Computed values

Within DFT-PBEsol, Mg2SiO4 (P-3m1) (+1% uniaxial strain along [0001]) is found to have an effective mass of electrons of 0.40 mₑ.